With RPBE//rev-vdW-DF2, we obtain for the Langmuir–Hinshelwood step acac(a) + N2H4(a) → Hacac(a) + NH2NH(a) over Ru(0001) (Hacac: acetylacetone (enol), acac: acetylacetonate) (remark: close to its periodic image, so may depend on the cell's size; a lower minimum lies just before the saddle) an activation barrier from the separately adsorbed reactants of 0.25 eV. With optB88-vdW//rev-vdW-DF2, we obtain for the elementary step cyclo[C(CHCH3)CHCHCHCH]* + O* -> cyclo[C(CHCH2)CHCHCHCH]* + OH* on the Mo(110) surface (remark: the same calculation in rev-vdW-DF2 missed its lab check) an activation barrier from the separately adsorbed reactants of 1.19 eV.